Calculated properties

Calculations on Sc3Ir5B2 (P4/mbm) with r2SCAN meta-GGA yield a real permittivity ε′ at 633 nm of 3.5 and an ε″(633 nm) of 26.
Calculations on Ga3Sn5 (P4/mmm) with r2SCAN meta-GGA yield a real permittivity ε′ at 633 nm of -41 and an ε″(633 nm) of 15.
Calculations on Ti3Al5 (Cmmm) with r2SCAN meta-GGA yield a real permittivity ε′ at 633 nm of -1.2 and an ε″(633 nm) of 19.
Calculations on Nb2Se3 (P3m1) with r2SCAN+rVV10 yield a real permittivity ε′ at 633 nm of 9.9 and an ε″(633 nm) of 11.
Calculations on Sc4AuInC2 (P-6m2) with r2SCAN meta-GGA yield a real permittivity ε′ at 633 nm of 7.6 and an ε″(633 nm) of 15.
Calculations on La4TeSeS2 (P2/m) with r2SCAN+rVV10 yield a real permittivity ε′ at 633 nm of -2.1 and an ε″(633 nm) of 2.7.
Calculations on NbV2Mo (P4/mmm) with r2SCAN meta-GGA yield a real permittivity ε′ at 633 nm of 1.1 and an ε″(633 nm) of 29.
With r2SCAN meta-GGA, we obtain for Ag5Zn4Ga (P4/mmm) a real permittivity ε′ at 633 nm of -16 and an ε″(633 nm) of 14.
With r2SCAN meta-GGA, we obtain for Pd4Au3In4 (Immm) a real permittivity ε′ at 633 nm of -11 and an ε″(633 nm) of 14.
With r2SCAN+U, we obtain for FeRu3O6 (Cmmm) a real permittivity ε′ at 633 nm of 0.36 and an ε″(633 nm) of 4.8.
Calculations on Hf6NiSb2 (P-62m) with r2SCAN meta-GGA yield a real permittivity ε′ at 633 nm of -0.13 and an ε″(633 nm) of 19.
With r2SCAN meta-GGA, we obtain for BaAu2SnGe (P4/nmm) a real permittivity ε′ at 633 nm of -3.9 and an ε″(633 nm) of 14.